Computed values

We ran PBE on trigonal AsGaIn2Sb2 in P3m1 (+2% uniaxial strain along [1-100], other dimensions held) (remark: without LO-TO splitting) and found that its highest Γ-point phonon frequency is 197 cm⁻¹.